Simulation summary

trigonal Be2LiNaAs2 (space group P-3m1) was studied in DFT-r2SCAN, where its volume equals 17 Å³/atom.
the (0 1 0) orthorhombic CuAu5 surface (space group Amm2) (film thickness 8.5 Å) was studied in DFT-PBEsol, where its work function equals 5.1 eV.
Within DFT (LDA), a sheet of V2CrS6 (space group C2/m) (1 layer) (remark: doubtful) is found to have a work function of 5.8 eV.
Within DFT-PBEsol, neutral Ta_Mo (site 3 of 3) in tetragonal Mo6WTa (space group P4/mmm) (32 atoms per supercell, pure elements as reference) is found to have a defect formation energy of -0.2 eV.
Within HSE12s, the (1 1 1) cubic PdNa2H6 surface (space group Fm-3m) (film thickness 8.3 Å) (remark: doubtful: it includes the strain energy of another functional's geometry) is found to have a surface energy of 0.2 J/m2.
A (111) film of Ni6Y2B (slab thickness of about 9 Å, indexed in the ordered cell, Y atoms nearest the surface replaced with La) was studied in HSE12, where its computed band gap equals 0.0 eV.
Within r2SCAN+D3(BJ), neutral S_Se (site 1 of 7) in triclinic Sn3ZrSSe7 (space group P1) (24 atoms per supercell, pure elements as reference) is found to have a defect formation energy of -0.4 eV.
the (0 0 1) tetragonal Pt2Ta surface (space group I4/mmm) (film thickness 4.2 Å) was studied in DFT-PBEsol, where its density of states within about 0.2 eV of the Fermi level equals 1.333 states/eV per atom.
Within DFT-PBEsol, the (0001) hexagonal Pt3W surface (space group P63/mmc) (film thickness 9.2 Å) is found to have a computed band gap of 0.0 eV.
Within r2SCAN+D3(BJ), a sheet of monoclinic Mo2WS5Te (space group Cm) (3 ML) (remark: doubtful) is found to have an ionization energy of 3.8 eV.
Within HSEsol, the (1 0 0) tetragonal Pt4Sr2Si3 surface (space group I-4m2) (film thickness 6.2 Å) is found to have a density of states within about 0.2 eV of the Fermi level of 0.490 states/eV per atom.
Within DFT-r2SCAN, orthorhombic MgYbSi (space group Pnma) (remark: doubtful) is found to have a lattice constant a of 7.241 Å, a lattice constant b of 4.340 Å and a lattice constant c of 8.312 Å.